When chalcopyrite-type CuPN$_2$ (+1.2% biaxial strain in the (001) plane) is calculated with DFT-PBEsol, the lowest photon energy hν with α ≥ 10 μm⁻¹ is 3.005 eV, the reflectance R at λ = 589 nm is 23.17 %, the optical constant n at 589 nm is 2.856, the imaginary part of the refractive index at 589 nm is 0.023, the optical constant n at 193 nm is 2.347 and the imaginary part of the refractive index at 193 nm is 0.796.